Computed values

- Y-Sc-Ti-Pt compound Y$_2$ScTi$_3$Pt$_3$ (space group Amm2): mBEEF (remark: doubtful: it includes the strain energy of another functional's geometry) energy of mixing from ScTiPt and YTiPt in the P-62m structure 3.540 meV/atom